Within MACE-MPA-0 (machine-learned potential), AuNiSb in F-43m (remark: without LO-TO splitting) is found to have a highest Γ-point phonon frequency of 163 cm⁻¹.